Simulation summary

crystal, case, theory, remark, log10 of an upper bound on the high-pressure rate constant in s⁻¹ (200 °C), log10 of an upper bound on the high-pressure rate constant in s⁻¹ (300 °C), log10 of an upper bound on the high-pressure rate constant in s⁻¹ (400 °C)
gas-phase reaction AlMe2(hfac) → AlMe2 + hfac, hfac: hexafluoroacetylacetonato, a collision-limit estimate on CCSD(T)//PBE0-D3(BJ), not checked against measurements, -43.1, -31.9, -24.1
the gas-phase reaction Si(NSi2H6)(OMe)3 → Si(OMe)3 + NSi2H6, NSi2H6: disilylamido, a collision-limit estimate on ωB97M(2)//PBE0-D3(BJ), not checked against measurements, -37.2, -27.2, -20.1
the gas-phase reaction BMe2(SiH3) → BMe2 + SiH3, -, a collision-limit estimate on ωB97M(2)//PBE0-D3(BJ), not checked against measurements, -21.0, -14.2, -9.5
the gas-phase reaction Ir(hfac)(C2H4)2 → Ir(C2H4)2 + hfac, hfac: hexafluoroacetylacetonato, a collision-limit estimate on r²SCAN-D4//PBE0-D3(BJ), not checked against measurements, -22.1, -14.4, -9.0
gas-phase reaction Sn(NH2)(NMe2)3 → Sn(NH2)(NMe2)2 + NMe2, -, a collision-limit estimate on r²SCAN-D4//PBE0-D3(BJ), not checked against measurements, -0.3, 3.3, 5.8
gas-phase reaction Pb(NMe2)4 → Pb(NMe2)3 + NMe2, -, a collision-limit estimate on ωB97M-V//PBE0-D3(BJ), not checked against measurements, 9.4, 11.5, 13.0
the gas-phase reaction Ge(NMe2)4 → Ge(NMe2)3 + NMe2, -, a collision-limit estimate on PBE0-D3(BJ), not checked against measurements, -10.3, -4.8, -1.0
the gas-phase reaction GeH4 → GeH3 + H, -, a collision-limit estimate on ωB97M(2)//PBE0-D3(BJ), not checked against measurements, -22.0, -15.1, -10.3